Simulation summary

Task: estimate the r²SCAN+U result for rutile-type F$_2$Ni.
Answer: energy of antiparallel relative to parallel spins with identical cell and atomic positions -20.0 meV per magnetic atom, change in ferromagnetic stabilization energy per 1% increase in volume 0.53 meV per magnetic atom, relative volume difference between parallel and antiparallel spin alignments (parallel minus antiparallel) 0.20 %, moment magnitude with parallel spin alignment relative to that with antiparallel alignment 1.01, percentage loss of antiferromagnetic stabilisation energy (vs FM) under 1% tensile volumetric strain 2.6 % and AFM stabilization energy relative to FM order at identical geometry 20 meV per magnetic atom

Q: What does DFT-r2SCAN give for MnSb$_4$Ti (I422)?
A: The energy of antiparallel relative to parallel spins with identical cell and atomic positions is 100.0 meV per magnetic atom, the change in ferromagnetic stabilization energy per 1% increase in volume is 0.98 meV per magnetic atom, the relative volume difference between parallel and antiparallel spin alignments (parallel minus antiparallel) is 0.16 % and the moment magnitude with parallel spin alignment relative to that with antiparallel alignment is 1.00.

Task: estimate the r²SCAN+U result for CrLiO$_2$ (I4$_1$/amd).
Answer: energy of antiparallel relative to parallel spins with identical cell and atomic positions -59.1 meV per magnetic atom, change in ferromagnetic stabilization energy per 1% increase in volume 5.87 meV per magnetic atom, relative volume difference between parallel and antiparallel spin alignments (parallel minus antiparallel) 1.69 %, moment magnitude with parallel spin alignment relative to that with antiparallel alignment 1.01, percentage loss of antiferromagnetic stabilisation energy (vs FM) under 1% tensile volumetric strain 9.9 % and AFM stabilization energy relative to FM order at identical geometry 59 meV per magnetic atom

Q: What does DFT-r2SCAN give for Co$_2$GaSc$_2$ (Immm)?
A: The energy of antiparallel relative to parallel spins with identical cell and atomic positions is -4.6 meV per magnetic atom, the change in ferromagnetic stabilization energy per 1% increase in volume is -0.46 meV per magnetic atom, the moment magnitude with parallel spin alignment relative to that with antiparallel alignment is 1.01 and the relative volume difference between parallel and antiparallel spin alignments (parallel minus antiparallel) is -0.16 %.

Task: estimate the DFT-r2SCAN result for Ti2FeIrSb2 (R3m).
Answer: energy of antiparallel relative to parallel spins with identical cell and atomic positions 0.5 meV per magnetic atom, change in ferromagnetic stabilization energy per 1% increase in volume -0.14 meV per magnetic atom, moment magnitude with parallel spin alignment relative to that with antiparallel alignment 0.90 and relative volume difference between parallel and antiparallel spin alignments (parallel minus antiparallel) -0.03 %

Task: estimate the r²SCAN+U result for cubic perovskite KMnF3 (Pm-3m).
Answer: energy of antiparallel relative to parallel spins with identical cell and atomic positions -33.3 meV per magnetic atom, change in ferromagnetic stabilization energy per 1% increase in volume 1.76 meV per magnetic atom, moment magnitude with parallel spin alignment relative to that with antiparallel alignment 1.01, relative volume difference between parallel and antiparallel spin alignments (parallel minus antiparallel) 0.54 %, percentage loss of antiferromagnetic stabilisation energy (vs FM) under 1% tensile volumetric strain 5.3 % and AFM stabilization energy relative to FM order at identical geometry 33 meV per magnetic atom

Q: What does r²SCAN+U give for cubic MnO$_3$Sr?
A: The energy of antiparallel relative to parallel spins with identical cell and atomic positions is -77.0 meV per magnetic atom, the change in ferromagnetic stabilization energy per 1% increase in volume is 5.66 meV per magnetic atom, the relative volume difference between parallel and antiparallel spin alignments (parallel minus antiparallel) is 0.88 %, the moment magnitude with parallel spin alignment relative to that with antiparallel alignment is 1.03, the absolute change in the FM–AFM energy difference for a 1% volume increase is 5.66 meV per magnetic atom and the magnitude of ΔV/V needed to equalise the energies of the two magnetic phases is 13.2 %.

Q: What does DFT-r2SCAN give for Co$_3$Mn$_2$Sc (R3m)?
A: The energy of antiparallel relative to parallel spins with identical cell and atomic positions is 83.2 meV per magnetic atom, the change in ferromagnetic stabilization energy per 1% increase in volume is 0.47 meV per magnetic atom, the relative volume difference between parallel and antiparallel spin alignments (parallel minus antiparallel) is 0.33 % and the moment magnitude with parallel spin alignment relative to that with antiparallel alignment is 1.09.

Task: estimate the r²SCAN+U result for F$_6$NiTc (R$\bar{3}$).
Answer: energy of antiparallel relative to parallel spins with identical cell and atomic positions -27.3 meV per magnetic atom, change in ferromagnetic stabilization energy per 1% increase in volume 1.68 meV per magnetic atom, moment magnitude with parallel spin alignment relative to that with antiparallel alignment 1.02, relative volume difference between parallel and antiparallel spin alignments (parallel minus antiparallel) 1.65 %, absolute change in the FM–AFM energy difference for a 1% volume increase 1.68 meV per magnetic atom and magnitude of ΔV/V needed to equalise the energies of the two magnetic phases 15.1 %

Task: estimate the r²SCAN+U result for hexagonal CsF$_3$Ni (P6$_3$/mmc).
Answer: energy of antiparallel relative to parallel spins with identical cell and atomic positions 0.0 meV per magnetic atom, change in ferromagnetic stabilization energy per 1% increase in volume 0.00 meV per magnetic atom, moment magnitude with parallel spin alignment relative to that with antiparallel alignment 1.00, relative volume difference between parallel and antiparallel spin alignments (parallel minus antiparallel) 0.00 %, absolute change in the FM–AFM energy difference for a 1% volume increase 0.00 meV per magnetic atom and magnitude of ΔV/V needed to equalise the energies of the two magnetic phases 11.7 %

Task: estimate the r²SCAN+U result for CuNiF6 (P-1).
Answer: energy of antiparallel relative to parallel spins with identical cell and atomic positions -80.9 meV per magnetic atom, change in ferromagnetic stabilization energy per 1% increase in volume -1.77 meV per magnetic atom, relative volume difference between parallel and antiparallel spin alignments (parallel minus antiparallel) -1.19 % and moment magnitude with parallel spin alignment relative to that with antiparallel alignment 1.06

Task: estimate the r²SCAN+U result for quadruple perovskite Cr$_4$LaMn$_3$O$_{12}$.
Answer: energy of antiparallel relative to parallel spins with identical cell and atomic positions -3.1 meV per magnetic atom, change in ferromagnetic stabilization energy per 1% increase in volume 1.72 meV per magnetic atom, relative volume difference between parallel and antiparallel spin alignments (parallel minus antiparallel) 0.43 %, moment magnitude with parallel spin alignment relative to that with antiparallel alignment 1.02, absolute change in the FM–AFM energy difference for a 1% volume increase 1.72 meV per magnetic atom and magnitude of ΔV/V needed to equalise the energies of the two magnetic phases 1.3 %

Task: estimate the DFT-r2SCAN result for FeRh$_2$Sn (I4/mmm).
Answer: energy of antiparallel relative to parallel spins with identical cell and atomic positions 133.7 meV per magnetic atom, change in ferromagnetic stabilization energy per 1% increase in volume -0.65 meV per magnetic atom, relative volume difference between parallel and antiparallel spin alignments (parallel minus antiparallel) -0.09 % and moment magnitude with parallel spin alignment relative to that with antiparallel alignment 1.25

Q: What does r²SCAN+U give for CoLa$_2$NiO$_6$ (R$\bar{3}$)?
A: The energy of antiparallel relative to parallel spins with identical cell and atomic positions is 57.1 meV per magnetic atom, the change in ferromagnetic stabilization energy per 1% increase in volume is -0.16 meV per magnetic atom, the relative volume difference between parallel and antiparallel spin alignments (parallel minus antiparallel) is -0.03 % and the moment magnitude with parallel spin alignment relative to that with antiparallel alignment is 1.06.

Q: What does r²SCAN+U give for Ac$_2$CrNiO$_6$ (I4/m)?
A: The energy of antiparallel relative to parallel spins with identical cell and atomic positions is 17.0 meV per magnetic atom, the change in ferromagnetic stabilization energy per 1% increase in volume is -0.22 meV per magnetic atom, the relative volume difference between parallel and antiparallel spin alignments (parallel minus antiparallel) is -0.03 % and the moment magnitude with parallel spin alignment relative to that with antiparallel alignment is 1.02.

Q: What does r²SCAN+U give for FeNdO$_4$Sr (I4mm) (remark: 4f moments left out)?
A: The energy of antiparallel relative to parallel spins with identical cell and atomic positions is -240.2 meV per magnetic atom, the change in ferromagnetic stabilization energy per 1% increase in volume is 6.08 meV per magnetic atom, the moment magnitude with parallel spin alignment relative to that with antiparallel alignment is 1.02, the relative volume difference between parallel and antiparallel spin alignments (parallel minus antiparallel) is 0.66 %, the percentage loss of antiferromagnetic stabilisation energy (vs FM) under 1% tensile volumetric strain is 2.5 % and the AFM stabilization energy relative to FM order at identical geometry is 240 meV per magnetic atom.